DFT results

Calculations on the (110) surface of Ti4TaAl5 in P2/m (5.2 Å film) with r2SCAN yield a surface energy γ of 2.23 J/m2. Calculations on monoclinic ordered In<sub>0.5</sub>Ga<sub>0.5</sub>S in P2<sub>1</sub>/m with PET-OMAD-S (machine-learned potential) yield an enthalpy of formation of -0.49 eV per atom. Calculations on tetragonal cadmium diarsenide(0 0 1) surface in P4<sub>1</sub>2<sub>1</sub>2 (20.6 Å film) with HSE06 yield a surface energy γ of 0.30 J/m2. With r2SCAN, we obtain for a sheet of InSb2Te4 in R-3m (1 layer) (remark: doubtful) a near-Fermi-level density of states (DOS, window half-width ≈ 0.2 eV) of 0.492 states/eV per atom. With BLYP, we obtain for the Cu<sub>Ag</sub>[0] defect in cubic Ag-Cu-In compound AgCu<sub>4</sub>In in F-43m (24-atom cell) a near-Fermi-level density of states (DOS, window half-width ≈ 0.4 eV) of 0.330 states/eV per atom. With mTASK, we obtain for rhombohedral C1 N3 Nb3 Ti1(11-20) surface in R3m (7.7 Å film) a near-Fermi-level density of states (DOS, window half-width ≈ 0.2 eV) of 0.295 states/eV per atom. Calculations on the Zn<sub>Au</sub> defect (14-fold site) in tetragonal Ca-Sc-Au compound Ca<sub>3</sub>ScAu<sub>4</sub> in P4/mmm (1 in 16) with r2SCAN (remark: doubtful: the k-mesh, or the interpolation on it, may be too coarse) yield a length of lattice vector a of 3.536 angstrom and a length of lattice vector c of 14.31 angstrom. Calculations on the C<sub>N</sub> defect in tetragonal N1 Nb1 O2 Sr1 in P4mm (1 in 8) with r2SCAN yield a substitutional energy of 4.19 eV. With PET-OMat-S (machine-learned potential), we obtain for tetragonal Ru-Pt compound RuPt(1 1 0) surface in P4/mmm (9.5 Å film) a surface energy γ of 2.42 J/m2. Calculations on the W<sub>Hf</sub> defect in rhombohedral hafnium tantalum niobium carbide HfTa<sub>2</sub>NbC<sub>4</sub> in R3m (1 in 4) with PBEsol yield a near-Fermi-level density of states (DOS, window half-width ≈ 0.4 eV) of 0.318 states/eV per atom. With optB88-vdW, we obtain for the Zn<sub>Co</sub> defect in filled skutterudite Co<sub>4</sub>SnSb<sub>12</sub> (1 in 8) a near-Fermi-level density of states (DOS, window half-width ≈ 0.4 eV) of 0.468 states/eV per atom. With r2SCAN, we obtain for tetragonal Cr-Ir compound Cr<sub>5</sub>Ir(1 1 0) surface in P4/mmm (6.0 Å film) (remark: doubtful: it includes the strain energy of another functional's geometry) a surface energy γ of 2.63 J/m2. With PBEsol, we obtain for tetragonal Au-Al compound Au<sub>8</sub>Al(1 0 1) surface in I4/mmm (10.8 Å film) a surface energy γ of 1.18 J/m2. With r2SCAN, we obtain for rhombohedral Rh-Pt compound RhPt<sub>4</sub>(10-11) surface in R-3m (7.1 Å film) a surface energy γ of 2.06 J/m2. With LDA, we obtain for orthorhombic W-Mo-Co compound W<sub>2</sub>MoCo<sub>3</sub>(1 1 0) surface in Pmm2 (6.4 Å film) a near-Fermi-level density of states (DOS, window half-width ≈ 0.2 eV) of 1.310 states/eV per atom. With r2SCAN, we obtain for IrCo6 in P-6m2 (remark: doubtful: it includes the strain energy of another functional's geometry) an enthalpy of formation of 0.05 eV per atom. Calculations on a slab model of the (11-20) surface of Ru-Cu compound RuCu (about 8 Å thick, with Mn for the outermost Ru) with BEEF-vdW yield a near-Fermi-level density of states (DOS, window half-width ≈ 0.2 eV) of 0.947 states/eV per atom, a degree of spin polarisation around E<sub>F</sub> of 24.52 % and a max. atomic spin moment m<sub>s</sub> of 3.823 μ_B. Calculations on tetragonal ordered Cu<sub>2</sub>Mo<sub>0.5</sub>W<sub>0.5</sub>Se<sub>4</sub> in I-4m2 with rev-vdW-DF2 (remark: doubtful) yield a harmonic average of the effective mass of holes over crystal directions of 0.685 m_0. Calculations on the Mn<sub>V</sub> defect in tetragonal V-Al compound V<sub>4</sub>Al<sub>5</sub> in I4/mmm (1 in 12) with r2SCAN (remark: doubtful) yield a max. atomic spin moment m<sub>s</sub> of 3.458 μ_B. Calculations on the Ti<sub>Rh</sub>[0] defect (next to 4 Mg, 6 Rh and 4 Ti) in tetragonal Mg-Ti-Rh compound MgTi<sub>2</sub>Rh<sub>3</sub> in P4/mmm (24-atom cell) with r2SCAN yield a mean outward NN displacement Δr around the defect of 0.017 angstrom and a maximum host-atom displacement of 0.073 angstrom. Calculations on the V<sub>W</sub>[0] defect in hexagonal tantalum tungsten sulfide TaWS<sub>4</sub> in P-6m2 (24-atom cell) with r²SCAN+D3(BJ) yield a mean outward NN displacement Δr around the defect of 0.055 angstrom and a maximum host-atom displacement of 0.106 angstrom. Calculations on orthorhombic V-Pd compound VPd<sub>5</sub> in Cmmm with PBEsol yield a V/N of 14.2 Å3/atom. With r2SCAN, we obtain for MnAlB in C2/m a shortest interatomic distance of 1.684 angstrom. Calculations on PdAu4Ag3 in I4/mmm with PBEsol yield a calculated E<sub>g</sub> of 0.00 eV. With HSE06, we obtain for tetragonal As1 Ca1 F1 Ru1(1 0 0) surface in P4/nmm (4.0 Å film) a calculated minimum direct band gap of 0.869 eV. Calculations on tetragonal Ge1 Sc5 Te4(1 0 0) surface in I4/m (4.6 Å film) with HSE06 yield a near-Fermi-level density of states (DOS, window half-width ≈ 0.2 eV) of 0.385 states/eV per atom. With MACE-MPA-0 (machine-learned potential), we obtain for monoclinic calcium niobium oxide CaNb<sub>3</sub>O<sub>8</sub> in Cm a V/N of 15.0 Å3/atom. With HISS, we obtain for rhombohedral ordered Mg<sub>0.4</sub>Cd<sub>0.6</sub>S(11-20) surface in R-3m (3.8 Å film) an E<sub>vac</sub> − E<sub>CBM</sub> of 3.71 eV. Calculations on Ni3GeSe4 in I-42m with SG4 yield a near-Fermi-level density of states (DOS, window half-width ≈ 0.2 eV) of 0.735 states/eV per atom. With SOGGA, we obtain for a neutral F vacancy in RbClF in I4/mmm (30-atom cell) a total spin moment m<sub>s</sub> of the cell of 1 μ_B and a max. atomic spin moment m<sub>s</sub> of 0.442 μ_B. Calculations on monoclinic Se1 Te1 Zr1 in P2<sub>1</sub>/m with r2SCAN yield a near-Fermi-level density of states (DOS, window half-width ≈ 0.2 eV) of 0.083 states/eV per atom. Calculations on tetragonal V-Mo-Pd compound V<sub>3</sub>Mo<sub>2</sub>Pd(1 1 0) surface in P4/mmm (8.7 Å film) with SOGGA yield a calculated E<sub>g</sub> of 0.00 eV.